DFT results

Calculations on GaCo5La5 (space group Cmcm, no. 63) with DFT (r2SCAN) yield a NN Co–Co separation of 2.37 Å, a nearest-neighbour Co–Ga distance of 2.51 Å and a nearest-neighbour La–Co distance of 2.74 Å.

With DFT (r2SCAN), we obtain for SnMgN2 (space group I-42d, no. 122) a B/G of 2.07, a longitudinal elastic wave velocity (vl) of 6.57 km/s, a transverse sound velocity of 3.56 km/s, an average sound velocity of 3.97 km/s, a Debye temperature θD of 492 K and a theoretical minimum κL of 1.3 W/m·K.

With DFT (r2SCAN), we obtain for SnIn4Mg15 (space group P4/mmm, no. 123) a shear modulus G of 23.8 GPa, a tensile modulus of 60.9 GPa, a ν of 0.28, a crystallographic density Dx of 3.53 g cm⁻³, a bulk modulus of 45.5 GPa and a universal elastic anisotropy index of 0.00.

With r²SCAN+rVV10, we obtain for (C4H4N2)(C2I2F4) (space group P-1, no. 2) an I 5p orbital occupancy per atom of 4.9, a band center ε_5p − E_VBM of occupied I states of -0.93 eV, a F 2p orbital occupancy per atom of 5.2 and a band center ε_2p − E_VBM of occupied F states of -6.03 eV.